DFT results

crystal	system	functional	remark	energy of molecular adsorption, with negative values meaning bound [eV]
methylated amorphous SiO2 with 2.8 × 10¹⁴ Si-CH3/cm² and 1.4 × 10¹⁴ OH/cm² (SiOCH model)	chlorotrimethylsilane adsorbed, 1.45 nm² supercell	rev-vdW-DF2//r2SCAN+rVV10	not checked against measurements; one patch of a glass that a learned potential made; the slab may have a lower form	-0.58